First-principles data

La2Ir3CuSb4 in P-4m2; r2SCAN meta-GGA; average interband ε₂ between 800 and 2500 nm 25
YNi4In6 in I-42m; r2SCAN meta-GGA; average interband ε₂ between 800 and 2500 nm 30
YScIr2Ge4 in Immm; r2SCAN meta-GGA; average interband ε₂ between 800 and 2500 nm 25
Hf3Rh2PdGaAl2 in Amm2; r2SCAN meta-GGA; average interband ε₂ between 800 and 2500 nm 23
LiTh2Si2 in P4/mbm; r2SCAN meta-GGA; average interband ε₂ between 800 and 2500 nm 27
CoNi6Cu2 in P-6m2; r2SCAN meta-GGA; average interband ε₂ between 800 and 2500 nm 40
YRuGa4 in Pmma; r2SCAN meta-GGA; average interband ε₂ between 800 and 2500 nm 23
SrVCoAs2 in I-4m2; r2SCAN meta-GGA; average interband ε₂ between 800 and 2500 nm 9.7
YMg2Au8 in C2/m; r2SCAN meta-GGA; average interband ε₂ between 800 and 2500 nm 49
AgIn2Se4 in P-42m; r2SCAN+rVV10; average interband ε₂ between 800 and 2500 nm 3.1
La3Ga4Al4 in Immm; r2SCAN meta-GGA; average interband ε₂ between 800 and 2500 nm 35
CaLaRh2Al in Imm2; r2SCAN meta-GGA; average interband ε₂ between 800 and 2500 nm 34
Fe3InSnS2 in R-3m; r2SCAN meta-GGA; average interband ε₂ between 800 and 2500 nm 28
CeRhSb in Pnma; r2SCAN meta-GGA; average interband ε₂ between 800 and 2500 nm 20
MnFe2CuN in P4/mmm; r2SCAN meta-GGA; average interband ε₂ between 800 and 2500 nm 23
MgZr2Au6 in C2/m; r2SCAN meta-GGA; average interband ε₂ between 800 and 2500 nm 27